Within r2SCAN + T-matrix and Boltzmann transport, vanadium on the magnesium site in MgO (Fm-3m, no. 225) (defect conc. 1E20/cm3, q = +1, 2 unpaired e⁻, excl. free-carrier scattering) (remark: this method missed its lab check on dopants that give free carriers; the defect's scattering is probably a little low; leaves out scattering by the defect's spin or reorientation) is found to have a decrease in the lattice contribution to the thermal conductivity at room temperature of 11 % and a defect contribution to the thermal resistivity at room temperature of 2.2 m K/kW.